Simulation summary

CsEuS2 in R-3m was studied in r2SCAN, where its computed band gap equals 0.00 eV. Within PBEsol, tetragonal Sc3MnRu2 in P4/mmm, no. 123 is found to have a computed band gap of 0.00 eV. monoclinic MgPd3P in P21/m, no. 11 was studied in HSE06, where its computed band gap equals 0.00 eV. Within PBEsol, a (110) slab of cubic TaNbWMo in F-43m, no. 216 (9.1 Å thick) is found to have a computed band gap of 0.00 eV. Within HSE06, NaCl-type neptunium monoselenide is found to have a computed band gap of 0.00 eV. Within PBEsol, a (001) slab of tetragonal Co2Ni3 in I4/mmm, no. 139 (17.5 Å thick) is found to have a computed band gap of 0.00 eV. Within HSE06, a (101) slab of tetragonal Ta5W4Cu in P4/mmm, no. 123 (12.6 Å thick) is found to have a computed band gap of 0.00 eV. A (11-20) slab of rhombohedral CuIrS2 in R-3m, no. 166 (3.6 Å thick) was studied in r2SCAN, where its computed band gap equals 0.00 eV. Within PBEsol+SOC, trigonal CrWCN in P3m1, no. 156 is found to have a computed band gap of 0.00 eV. Within HISS, the (001) surface of Sc3Hf2N4 in C2/m (13.4 Å film) is found to have a computed band gap of 0.00 eV. tetragonal Cs2MoOF5 in I4mm, no. 107 was studied in LDA, where its computed band gap equals 0.85 eV. A (001) slab of tetragonal gallium monoxide (GaO) in P41212, no. 92 (13.5 Å thick) was studied in WC, where its computed band gap equals 0.00 eV.